DFT results

1. CoAgAl2 (space group P-3m1), Hg substituting for Al, 1 in 18: MACE-MPA-0 (machine-learned potential) substitution energy E$_{sub}$ 1.31 eV
2. (110)-oriented Ag$_2$PdO$_2$ surface (space group C2/m, monoclinic), 8.5 Å film: DFT-LDA vacuum work function 5.72 eV
3. MgAg$_2$Sn (space group P4/mmm, tetragonal), In-on-Sn substitution, 1 in 8: r2SCAN meta-GGA (remark: doubtful) substitution energy E$_{sub}$ -0.17 eV
4. (100)-oriented MgAg$_2$GeSe$_4$ surface (space group I$\bar{4}$, tetragonal), 14.8 Å film: HISS theoretical E$_g$ 1.98 eV
5. In$_2$AlGa$_3$As$_4$Sb$_2$ (space group P1, triclinic): r2SCAN meta-GGA V/N 26.5 Å³ per atom
6. alpha-Sb$_2$Te$_3$, Re-on-Sb substitution, 1 in 14: rVV10 total spin moment per cell 1.926 Bohr magnetons, maximum site-projected spin moment 1.080 Bohr magnetons
7. Hf3Ge2 (space group P4/mbm), Na substituting for Ge, 1 in 12: r2SCAN meta-GGA substitution energy E$_{sub}$ 4.78 eV
8. SrPbTa$_2$O$_7$ (space group C2, monoclinic): r2SCAN meta-GGA V/N 18.1 Å³ per atom